Simulation summary

Formula & Space group & Case & Theory & Remark & Result \\
\hline
TlBaBiTeO$_{6}$ & F$\bar{4}$3m & - & DFT (r2SCAN) & - & density 8.33 g/cm³; energy above competing phases 32 meV/atom; cohesive energy 4.16 eV/atom \\
Ba2CeO4 & I4/mmm & - & DFT (r2SCAN) & - & energy of formation -3.22 eV/atom \\
K$_{2}$SeS$_{4}$ & P$\bar{4}$ & - & HSE06+D3 & - & calculated least direct gap 3.00 eV; calculated band gap with spin-orbit coupling 2.98 eV; density 1.96 g/cm³; energy above competing phases 185 meV/atom \\
TaGa (010) surface & Cmcm & - & DFT (r2SCAN) & - & surface energy 1.71 J/m2 \\
Mo$_{2}$CoAs$_{3}$ & P2$_{1}$/m & - & DFT (r2SCAN) & - & calculated band gap 0.00 eV \\
Hf3V2Si3 & P63/mcm & (10-12) surface & DFT (r2SCAN) & - & surface energy 2.36 J/m2 \\
CuGe2N3 & Cmc21 & (110) surface & PET-MAD, on structures that it relaxed and DFT didn't & on (110), nearest to Ge and N & barrier to splitting adsorbed NH3 by a learned potential, which relaxed the structures 0.21 eV; transition-state energy for splitting NH3 by a learned potential, which relaxed the structures -1.41 eV; energy of NH3's fragments side by side by a learned potential, which relaxed the structures -2.04 eV \\
Sc$_{3}$ZrN & Pm$\bar{3}$m & - & DFT (r2SCAN) & - & density 4.17 g/cm³; energy above competing phases 202 meV/atom; cohesive energy 5.20 eV/atom; states at Fermi level 0.42 per eV per atom \\
Fr2Li11Bi3Te2 & R3m & - & r²SCAN+D4 & - & volume 29.6 Å³/atom \\
ZnBeTe$_{2}$ & I$\bar{4}$2d & - & DFT (r2SCAN) & - & density 5.38 g/cm³; energy above competing phases 7 meV/atom; cohesive energy 2.96 eV/atom \\
Zn$_{3}$Rh$_{2}$GeO$_{8}$ & C2/m & - & DFT (r2SCAN) & - & energy of formation -1.45 eV/atom \\
K$_{2}$NaInSb$_{2}$ & Ibam & - & DFT (r2SCAN) & - & energy of formation -0.62 eV/atom \\
Mn$_{2}$Co$_{8}$Ir$_{10}$B (0001) surface & P$\bar{6}$m2 & - & DFT (r2SCAN) & - & surface energy 1.65 J/m2 \\
NiGa$_{3}$ & P$\bar{3}$m1 & - & DFT (r2SCAN) & - & net moment 0.00 μB/atom \\
Sc4NbGe3 & I4/mcm & (001) surface & DFT (LDA) & - & surface energy 1.73 J/m2 \\
Co$_{8}$Pt$_{16}$BP$_{3}$ & Pmm2 & - & DFT (r2SCAN) & - & density 15.40 g/cm³; energy above competing phases 88 meV/atom; cohesive energy 5.36 eV/atom; states at Fermi level 0.48 per eV per atom \\